Simulation summary

formula  space group  system  theory  remark  result  experiment
Hf3Y2C4P  R3m  -  DFT (PBE)  -  density of states within about 0.2 eV of the Fermi level 0.274 states/eV per atom  -
Pb3Si5  Pmm2  -2% biaxial strain in the (001) plane  DFT (r2SCAN)  -  density of states within about 0.2 eV of the Fermi level 0.243 states/eV per atom; mean in-plane stress, positive in tension -1.417 GPa  -
Rb2Sn2O5 (rubidium tin oxide)  P4/mmm  +2.4% uniaxial strain parallel to [100]  DFT (PBEsol)  -  density of states within about 0.2 eV of the Fermi level 0.090 states/eV per atom; energy relative to the unstrained cell 1.660 meV/atom; uniaxial stress, positive in tension 1.809 GPa  -
TiVSi2 (titanium vanadium silicide)  Immm  -  DFT (PBEsol)  -  density of states within about 0.2 eV of the Fermi level 0.636 states/eV per atom; mean Fermi velocity 4.106 10⁵ m/s  -
PtPdNi2 intermetallic  C2/m  +2% strain along the [100] axis, no transverse cell relaxation  DFT (PBEsol)  -  density of states within about 0.2 eV of the Fermi level 1.551 states/eV per atom; mean Fermi velocity 2.541 10⁵ m/s; spin polarisation near the Fermi level -69.72 %; largest spin moment on one atom 0.791 μB; energy relative to the unstrained cell 5.888 meV/atom; uniaxial stress, positive in tension 7.122 GPa  -
NbMo5 intermetallic  Cmmm  -  DFT (PBEsol)  -  density of states within about 0.2 eV of the Fermi level 0.523 states/eV per atom  -
GaVCGe  P3m1  at 4.5 GPa  revPBE  -  density of states within about 0.2 eV of the Fermi level 0.572 states/eV per atom; spin polarisation near the Fermi level 9.21 %  -
Ti2SiGe  C2/m  -  vdW-DF-cx  -  density of states within about 0.2 eV of the Fermi level 0.524 states/eV per atom; mean Fermi velocity 3.408 10⁵ m/s  -
body-centered cubic Rb  -  -  DFT (r2SCAN)  -  density of states within about 0.2 eV of the Fermi level 0.820 states/eV per atom; mean Fermi velocity 8.241 10⁵ m/s; shear modulus (Hill average) 1.00 GPa; Young's modulus (Hill average) 2.67 GPa; elastic constant C11 3.16 GPa; elastic constant C12 2.40 GPa  shear modulus 0.912 GPa (bcc (A2)), Young's modulus 2.35 GPa (bcc), C11 2.96 GPa (cubic, single crystal, 170 K), C12 2.5 GPa (cubic, single crystal, 170 K)
Mg3ZnN  Pm-3m  -  DFT (LDA)  -  density of states within about 0.2 eV of the Fermi level 0.342 states/eV per atom  -
Fe5Co4Pt intermetallic  P4/mmm  -  DFT (PBEsol)  -  density of states within about 0.2 eV of the Fermi level 0.713 states/eV per atom; spin polarisation near the Fermi level -54.60 %; largest spin moment on one atom 2.887 μB  -
GeSiCSn  R3m  -  DFT (LDA)  -  density of states within about 0.2 eV of the Fermi level 0.218 states/eV per atom  -
hcp Fe  P63/mmc  +1.5% uniaxial strain parallel to [11-20]  DFT (PBE)  doubtful  density of states within about 0.2 eV of the Fermi level 1.288 states/eV per atom; mean Fermi velocity 3.549 10⁵ m/s; energy relative to the unstrained cell 3.159 meV/atom; uniaxial stress, positive in tension 6.627 GPa  -
PtAgCu3 intermetallic  Cm  under +2.25% shear between [010] and [001]  PBE+SOC  -  density of states within about 0.2 eV of the Fermi level 0.356 states/eV per atom  -
Au3In intermetallic  Fm-3m  -  TPSS  -  density of states within about 0.2 eV of the Fermi level 0.284 states/eV per atom; mean Fermi velocity 13.46 10⁵ m/s  -
C49-TiSi2  -  -  SCAN  -  density of states within about 0.2 eV of the Fermi level 0.254 states/eV per atom  -
MoNi2Al intermetallic  Fm-3m  -  DFT (PBE)  -  density of states within about 0.2 eV of the Fermi level 0.867 states/eV per atom; mean Fermi velocity 3.075 10⁵ m/s; shear modulus (Hill average) 40.43 GPa; Young's modulus (Hill average) 113.5 GPa; elastic constant C11 208.0 GPa; elastic constant C12 191.9 GPa  -
fluorite-type CoSi2  -  (110)-plane biaxial strain: +1.6%  DFT (r2SCAN)  -  density of states within about 0.2 eV of the Fermi level 0.330 states/eV per atom; mean Fermi velocity 7.668 10⁵ m/s; energy relative to the unstrained cell 6.368 meV/atom; mean in-plane stress, positive in tension 4.815 GPa  -
TiReS4  -  sheet, +1.5% biaxial strain in its plane  DFT (PBEsol)  -  density of states within about 0.2 eV of the Fermi level 0.291 states/eV per atom; energy relative to the unstrained cell 5.435 meV/atom; mean in-plane stress, positive in tension 2.096 N/m  -
SiC  P-6m2  -  RPBE  -  density of states within about 0.2 eV of the Fermi level 0.288 states/eV per atom; mean Fermi velocity 10.79 10⁵ m/s; energy relative to the P3m1 structure 1298 meV/atom  -
Zr2Si3C3Sn2  P3m1  at p = 4 GPa  DFT (PBE)  -  density of states within about 0.2 eV of the Fermi level 0.510 states/eV per atom  -
LiMgGa2Ge2 (lithium magnesium gallium germanide)  P3m1  under +2.25% shear between [0001] and [1-100]  AM05  -  density of states within about 0.2 eV of the Fermi level 0.290 states/eV per atom; energy relative to the unstrained cell 0.842 meV/atom; shear stress 0.662 GPa  -
ZrMoN2 (zirconium molybdenum nitride)  P-6m2  (0001)-plane biaxial strain: +1.5%  DFT (LDA)  -  density of states within about 0.2 eV of the Fermi level 0.286 states/eV per atom; mean Fermi velocity 2.277 10⁵ m/s  -
MnVO4 (manganese vanadium oxide)  Cmmm  (001)-plane biaxial strain: +2%  DFT (LDA)  -  density of states within about 0.2 eV of the Fermi level 0.519 states/eV per atom; spin polarisation near the Fermi level -29.05 %; largest spin moment on one atom 2.451 μB  -
HfNbRe2 intermetallic  C2/m  -  SCAN  -  density of states within about 0.2 eV of the Fermi level 0.496 states/eV per atom; mean Fermi velocity 6.447 10⁵ m/s  -
Cd5Al3 intermetallic  Amm2  (001)-plane biaxial strain: -1.5%, cell clamped out of plane  optB86b-vdW  -  density of states within about 0.2 eV of the Fermi level 0.351 states/eV per atom  -
AuAg intermetallic  Pm-3m  -  DFT (PBE)  -  density of states within about 0.2 eV of the Fermi level 0.290 states/eV per atom  -
WMoSi4  C2/m  -1% biaxial strain in the (001) plane  DFT (PBE)  -  density of states within about 0.2 eV of the Fermi level 0.084 states/eV per atom  -
Eu2PtAu  Fm-3m  -1.2% biaxial strain in the (001) plane  DFT (PBEsol)  doubtful  density of states within about 0.2 eV of the Fermi level 1.560 states/eV per atom; spin polarisation near the Fermi level 71.05 %  -
Be4CuZn intermetallic  F-43m  -  PW91  -  density of states within about 0.2 eV of the Fermi level 0.153 states/eV per atom  -
TiS  P-6m2  -  DFT (PBE)  doubtful  density of states within about 0.2 eV of the Fermi level 0.188 states/eV per atom  -
ThAu2Al2 intermetallic  P4/nmm  (110)-plane biaxial strain: +1.5%, cell clamped out of plane  DFT (PBEsol)  -  density of states within about 0.2 eV of the Fermi level 0.417 states/eV per atom; energy relative to the unstrained cell 7.708 meV/atom; mean in-plane stress, positive in tension 4.020 GPa  -